DFT results

[binary-encounter-Bethe (BEB) theory on Hartree-Fock orbitals with an ωB97M-V threshold] gaseous SeCl(NEtMe), name: chloro(ethylmethylamido)selenium (remark: not checked against measurements): total electron-impact ionization cross section Q_ion(10 eV) = 0.317 Å², total electron-impact ionization cross section Q_ion(12 eV) = 0.937 Å², total electron-impact ionization cross section Q_ion(15 eV) = 2.60 Å², total electron-impact ionization cross section Q_ion(20 eV) = 6.35 Å², total electron-impact ionization cross section Q_ion(30 eV) = 11.8 Å², total electron-impact ionization cross section Q_ion(50 eV) = 16.2 Å²
[hybrid DFT (HSE06)] baddeleyite-type hafnium dioxide, substitutional N on the O site, 3-fold Hf-coordinated O site, mean distance 2.08 Å, total magnetic moment 1 μB for q = 0 and 0 μB for q = -1, metastable configuration for q = -1 (remark: one charge is never the lowest (negative U); the host also self-traps holes; such energies were too low in their lab check): vertical PL energy, valence band hole captured by the defect at q = -1 = 1.00 eV, vertical photoionisation energy for hole release from charge state 0 = 3.34 eV